Simulation summary

gas-phase reaction Al(acac)Cl2 → Al(CH3)Cl2 + CH3C(O)CHCO, acac: acetylacetonate by ωB97M(2)//PBE0-D3(BJ) (remark: not checked against measurements) -> molar enthalpy of reaction at 298 K 356.0 kJ mol⁻¹
gas-phase reaction Al(CH3CH(CH2)CH3)Br2 → Al(CH3)Br2 + CH3CHCH2 by CCSD(T)//PBE0-D3(BJ) (remark: not checked against measurements) -> molar enthalpy of reaction at 298 K 79.0 kJ mol⁻¹
gas-phase reaction WCl5 + Si(OCH3)(OSiH3)3 → W(CH3O)Cl4 + SiCl(OSiH3)3, second reactant: a molecular model of a methoxy group; surface modeled: silica by PBE0-D3(BJ)//ωB97X-D3(BJ) (remark: not checked against measurements; strong spin-orbit coupling is left out) -> enthalpy change from reactants to products at 298 K -25.3 kJ mol⁻¹
gas-phase reaction Ru(C6H6)(chd) + Si(O)(OSiH3)3 → Ru(cyclo[CH2CHCHCHCHCH])(C6H6) + Si(OH)(OSiH3)3, second reactant: a molecular model of a non-bridging oxygen, which is an Si-O radical; surface modeled: silica; chd: 1,3-cyclohexadiene by r2SCAN-D4//ωB97X-D3(BJ) (remark: not checked against measurements) -> enthalpy change from reactants to products at 298 K -146.8 kJ mol⁻¹
gas-phase reaction Mo(PhMe)2 → Mo(PhMe) + PhMe by PBE0-D3(BJ) (remark: not checked against measurements) -> molar enthalpy of reaction at 298 K 350.2 kJ mol⁻¹, ΔrS at 298 K, 1 bar 213 J/(mol K)
gas-phase reaction GeCp2 + H2O → GeCp(OH) + CpH by r2SCAN-D4//PBE0-D3(BJ) (remark: not checked against measurements) -> reaction enthalpy change, ΔH_rxn (298 K) -5.6 kJ mol⁻¹
gas-phase reaction Ni(dmap)2 → Ni(CH3NCH2CH(CH3)O)(dmap) + CH3, dmap: 1-dimethylamino-2-propoxide by rev-vdW-DF2//PBE0-D3(BJ) (remark: not checked against measurements; a ground state's spin is unsure) -> molar enthalpy of reaction at 298 K 248.9 kJ mol⁻¹
gas-phase reaction Mo(CO)5 + Si(NH2)(OSiH3)3 → MoH(NHSi(OSiH3)3)(CO)5, second reactant: a molecular model of an amino group on oxide; surface modeled: silicon oxynitride by r2SCAN-D4//ωB97X-D3(BJ) (remark: not checked against measurements; the pair has a much lower bound form, so the molecule may stay on the site instead; the product's new H bridges the metal and a ligand's carbon) -> enthalpy change from reactants to products at 298 K 44.1 kJ mol⁻¹
the gas-phase protolysis Ru(C2H5)Cp(CO)2 + HCl → Ru(C2H5)Cl(CO)2 + CpH by ωB97M-V//ωB97X-D3(BJ) (remark: this method missed its lab check on transition metals' reaction enthalpies) -> enthalpy change from reactants to products at 298 K 105.2 kJ mol⁻¹, free enthalpy of reaction ΔrG at 100 °C and 1 bar 88.7 kJ mol⁻¹, free enthalpy of reaction ΔrG at 200 °C and 1 bar 84.2 kJ mol⁻¹, free enthalpy of reaction ΔrG at 300 °C and 1 bar 79.8 kJ mol⁻¹, free enthalpy of reaction ΔrG at 400 °C and 1 bar 75.5 kJ mol⁻¹
the gas-phase reaction La(NEt2)3 → LaH(NEt2)2 + EtN=CHMe by ωB97M-V//PBE0-D3(BJ) (remark: not checked against measurements) -> reaction enthalpy change, ΔH_rxn (298 K) 174.9 kJ mol⁻¹, ΔG (298 K, 1 bar) 115 kJ mol⁻¹, ΔG (500 K, 1 bar) 71 kJ mol⁻¹, ΔG (700 K, 1 bar) 27 kJ mol⁻¹
gas-phase reaction InEt3 → InHEt2 + C2H4 by ωB97M(2)//PBE0-D3(BJ) (remark: not checked against measurements) -> reaction enthalpy change, ΔH_rxn (298 K) 99.9 kJ mol⁻¹
the gas-phase reaction InH2(NiPr2) → InH + HNiPr2 by ωB97M(2)//PBE0-D3(BJ) (remark: not checked against measurements) -> reaction enthalpy change, ΔH_rxn (298 K) 20.4 kJ mol⁻¹
the gas-phase reaction Ir(MeCp)(cod) → IrH(cod) + cyclo[C(CH2)CHCHCHCH], cod: 1,5-cyclooctadiene by CCSD(T)//PBE0-D3(BJ) (remark: not checked against measurements) -> molar enthalpy of reaction at 298 K 360.9 kJ mol⁻¹
oxidative addition reaction Mo(CO)₅ + SiH₂Cl₂ → MoH(SiHCl₂)(CO)₅ in the gas phase by PW6B95-D3(BJ)//ωB97X-D3(BJ) (remark: the same calculation in ωB97M-V missed its lab check on transition metals' reaction enthalpies; the bond is only partly broken in the product) -> enthalpy change from reactants to products at 298 K -75.3 kJ mol⁻¹
gas-phase reaction WOCl4 → WOCl3 + Cl by CCSD(T)//PBE0-D3(BJ) -> molar enthalpy of reaction at 298 K 275.6 kJ mol⁻¹
gas-phase reaction PdCp(allyl) + H2 → Pd(allyl)H + CpH by PBE0-D3(BJ) (remark: not checked against measurements) -> reaction enthalpy change, ΔH_rxn (298 K) 128.4 kJ mol⁻¹, molar reaction entropy Δ_rS_m at 298 K and 1 bar 64 J/(mol K)
gas-phase reaction BMe3 + H2O → BMe2(OH) + CH4 by r2SCAN-D4//PBE0-D3(BJ) -> reaction enthalpy change, ΔH_rxn (298 K) -137.4 kJ mol⁻¹
gas-phase ligand-exchange reaction MoO₂F₂ + AlH₃ → MoH(O)₂F + AlH₂F by CCSD(T)//ωB97X-D3(BJ) (remark: not checked against measurements) -> enthalpy change from reactants to products at 298 K -71.4 kJ mol⁻¹
gas-phase protolysis Ni(CH2CHCH2)Cp + HCl → Ni(CH2CHCH2)Cl + CpH by r2SCAN-D4//ωB97X-D3(BJ) (remark: the same calculation in ωB97M-V missed its lab check on transition metals' reaction enthalpies) -> enthalpy change from reactants to products at 298 K 57.3 kJ mol⁻¹
gas-phase reaction NH3 + SiH(NH2)3 → H2 + Si(NH2)4, second reactant: a molecular model of a hydride on nitride; surface modeled: silicon nitride by CCSD(T)//ωB97X-D3(BJ) (remark: not checked against measurements) -> enthalpy change from reactants to products at 298 K -63.7 kJ mol⁻¹
gas-phase reaction HiPr-amd → CH3CH(CH3)NHC(CH3)NH + CH3CHCH2, HiPr-amd: N,N'-diisopropylacetamidine by ωB97M-V//PBE0-D3(BJ) in PySCF (remark: not checked against measurements) -> molar enthalpy of reaction at 298 K 73.6 kJ mol⁻¹
gas-phase reaction PH2(tBu) + NH3 → PH(tBu)(NH2) + H2 by r2SCAN-D4//PBE0-D3(BJ) (remark: not checked against measurements) -> reaction enthalpy change, ΔH_rxn (298 K) 19.6 kJ mol⁻¹
gas-phase reaction Zn(N(CH3)2)(C2H5) → Zn(C2H5) + N(CH3)2 by r2SCAN+rVV10//PBE0-D3(BJ) (remark: not checked against measurements) -> molar enthalpy of reaction at 298 K 264.2 kJ mol⁻¹
gas-phase ligand-exchange reaction SiH₂I₂ + Zn(C₂H₅)₂ → SiH₂ICH₂CH₃ + Zn(C₂H₅)I by CCSD(T)//ωB97X-D3(BJ) (remark: not checked against measurements) -> enthalpy change from reactants to products at 298 K -113.2 kJ mol⁻¹
gas-phase reaction cyclo[C(CH3)(SiI3)CHCHCHCH] → cyclo[C(CH2)CHCHCHCH] + SiHI3 by optB88-vdW//PBE0-D3(BJ) (remark: not checked against measurements) -> molar enthalpy of reaction at 298 K 121.6 kJ mol⁻¹
the gas-phase reaction WOF → WF + O by optB88-vdW//PBE0-D3(BJ) (remark: not checked against measurements) -> molar enthalpy of reaction at 298 K 791.7 kJ mol⁻¹
gas-phase ligand-exchange reaction Ta(CH₃)₃Cl₂ + AlH₃ → TaH(CH₃)₃Cl + AlH₂Cl by ωB97M-V//ωB97X-D3(BJ) (remark: not checked against measurements) -> enthalpy change from reactants to products at 298 K 15.9 kJ mol⁻¹, free enthalpy of reaction ΔrG at 100 °C and 1 bar 7.3 kJ mol⁻¹, free enthalpy of reaction ΔrG at 200 °C and 1 bar 3.9 kJ mol⁻¹, free enthalpy of reaction ΔrG at 300 °C and 1 bar 0.4 kJ mol⁻¹, free enthalpy of reaction ΔrG at 400 °C and 1 bar -3.3 kJ mol⁻¹
oxidative addition reaction RhCl(PF₃) + HI → RhHClI(PF₃) in the gas phase by r2SCAN-D4//ωB97X-D3(BJ) (remark: the same calculation in ωB97M-V missed its lab check on transition metals' reaction enthalpies) -> enthalpy change from reactants to products at 298 K -197.2 kJ mol⁻¹
gas-phase reaction Al(CH3)ClI → AlI + CH3Cl by PBE0-D3(BJ) (remark: not checked against measurements) -> molar enthalpy of reaction at 298 K 290.7 kJ mol⁻¹, ΔrS at 298 K, 1 bar 115 J/(mol K)
gas-phase insertion reaction of SiCl₂ with WOF₄ giving WO(SiCl₂F)F₃ by ωB97M-V//ωB97X-D3(BJ) (remark: this method missed its lab check on transition metals' reaction enthalpies) -> enthalpy change from reactants to products at 298 K -139.6 kJ mol⁻¹, free enthalpy of reaction ΔrG at 100 °C and 1 bar -81.5 kJ mol⁻¹, free enthalpy of reaction ΔrG at 200 °C and 1 bar -65.1 kJ mol⁻¹, free enthalpy of reaction ΔrG at 300 °C and 1 bar -48.6 kJ mol⁻¹, free enthalpy of reaction ΔrG at 400 °C and 1 bar -32.2 kJ mol⁻¹
gas-phase reaction Bi(OMe)3 + NH3 → Bi(NH2)(OMe)2 + MeOH by CCSD(T)//PBE0-D3(BJ) (remark: not checked against measurements) -> reaction enthalpy change, ΔH_rxn (298 K) 33.4 kJ mol⁻¹
gas-phase reaction AlH3 → AlH + H2 by optB88-vdW//PBE0-D3(BJ) (remark: the same calculation in ωB97M-V missed its lab check) -> molar enthalpy of reaction at 298 K 113.6 kJ mol⁻¹